First-principles data

Calculations on a (10-1)-oriented Fe4 Ge6 Mn1 surface [C2] with r²SCAN yield a surface energy γ of 1.2 J/m2.

With r²SCAN, we obtain for the (112) surface of cristobalite-type BPO4 [I-4] a surface energy γ of 0.9 J/m2.

With r²SCAN, we obtain for a (10-10)-oriented Al2 B1 Fe6 surface [P-62m] a surface energy γ of 2.0 J/m2.

With r2SCAN+rVV10, we obtain for the (001) surface of CF4 [C2/c] a surface energy γ of 0.1 J/m2.

Calculations on a (100)-oriented Ba1 Na2 S4 Si1 surface [I-42m] with r²SCAN yield a surface energy γ of 0.4 J/m2.

With r²SCAN, we obtain for a (01-16)-oriented Fe7 Mn2 surface [P-3m1] a surface energy γ of 2.3 J/m2.

With r²SCAN, we obtain for a (110)-oriented O4 Sn1 Zr1 surface [Cmmm] a surface energy γ of 1.4 J/m2.

Calculations on a (10-11)-oriented Al5 Mn2 surface [P6<sub>3</sub>/mmc] with r²SCAN yield a surface energy γ of 1.6 J/m2.